Computed values

With TASK, we obtain for the francium sodium silver sulfide Fr2NaAgS2 in C2/m, No. 12 a hole mass (harmonic mean over directions) of 1.548 m_e.
With EV93, we obtain for the mercury vanadium oxide HgVO3 in P-1, No. 2 (remark: doubtful) a hole mass (harmonic mean over directions) of 0.997 m_e.
Calculations on SrAlInGe2O8 in P3, No. 143 with DFT (PBEsol) (remark: doubtful) yield a hole mass (harmonic mean over directions) of 6.269 m_e.
With DFT-LDA, we obtain for a 2D slab of α-zirconium nitride chloride in Pmmn, No. 59 (3 layers) a hole mass (harmonic mean over directions) of 0.450 m_e.
With r2SCAN meta-GGA, we obtain for Cs4CrTe4 in I-42m a hole mass (harmonic mean over directions) of 2.815 m_e and a largest spin moment on one atom of 2.710 μB.
With DFT-LDA, we obtain for TiSnPtS6 in R3 a hole mass (harmonic mean over directions) of 1.000 m_e.
Calculations on Na2TlPO4 in I-42m, No. 121 with r2SCAN meta-GGA (remark: doubtful) yield a hole mass (harmonic mean over directions) of 0.883 m_e.
Calculations on CdAl4Sb2As2Se in Pm, No. 6 with TM yield a hole mass (harmonic mean over directions) of 0.258 m_e, a median energy of the optical transitions of 4.074 eV and an energy of mixing from CdAl4As4Se and CdAl4Sb4Se in the R3m structure of 21.87 meV/atom.
Calculations on Sr2Sn2SeS3 in Cm, No. 8 with r2SCAN meta-GGA yield a hole mass (harmonic mean over directions) of 0.118 m_e and an energy of mixing from SrSnS2 and SrSnSe2 in the Cm structure of -6.101 meV/atom.
With rVV10, we obtain for LaH2I in P-3m1 a hole mass (harmonic mean over directions) of 2.729 m_e.
Calculations on the lanthanum palladium oxide La2PdO2 in I4/mmm, No. 139 with r2SCAN meta-GGA yield a hole mass (harmonic mean over directions) of 0.192 m_e.
With r²SCAN+D3(BJ), we obtain for Hf3ZrSe8 in R-3m a hole mass (harmonic mean over directions) of 0.278 m_e, a shear modulus (Hill average) of 18.26 GPa, a Young's modulus (Hill average) of 46.43 GPa, an elastic constant C11 of 122.7 GPa, an elastic constant C12 of 24.86 GPa and an elastic constant C13 of 8.80 GPa.